DFT results

With harmonic transition-state theory on r2SCAN+rVV10//rev-vdW-DF2, we obtain for the reaction Ir(CH2CHCHCH2)* + O* → Ir(CH2CHCCH2)* + OH* on Ir(111) (remark: the same calculation in rev-vdW-DF2 missed its lab check on barriers) a log10 of the forward rate constant in s⁻¹ (200 °C, per site at unit coverages) of -4.6, a log10 of the forward rate constant in s⁻¹ (300 °C, per site at unit coverages) of -1.6, a log10 of the forward rate constant in s⁻¹ (400 °C, per site at unit coverages) of 0.5 and a log10 of the backward rate constant in s⁻¹ (300 °C, per site at unit coverages) of 2.0.
With harmonic transition-state theory on optB88-vdW//rev-vdW-DF2, we obtain for the reaction Rh(cod)(Cp)* + O* → Rh(cod)* + cyclo[CH(O)CHCHCHCH]* on Rh(111) precovered with 5.1 O per nm² (1.57 nm² cell, cod: 1,5-cyclooctadiene) (remark: the same calculation in rev-vdW-DF2 missed its lab check on clean surfaces' barriers; the path may rise further; only an estimate, as no saddle converged; may be too fast, as any rise to the separated fragments isn't counted) a log10 of the forward rate constant in s⁻¹ (200 °C, per site at unit coverages) of 0.1, a log10 of the forward rate constant in s⁻¹ (300 °C, per site at unit coverages) of 2.2 and a log10 of the forward rate constant in s⁻¹ (400 °C, per site at unit coverages) of 3.7.